DFT results

Sc2PCl (Fmmm, no. 69), at 6 GPa
functional: DFT-r2SCAN
longest Cl–X distance (X = first-shell neighbor): 2.639 angstrom
volumetric strain: -8.468 %

MgAl3 (Cmmm, no. 65), -3% biaxial strain in the (001) plane
functional: DFT-PBE
mean atomic volume: 17.2 A^3/atom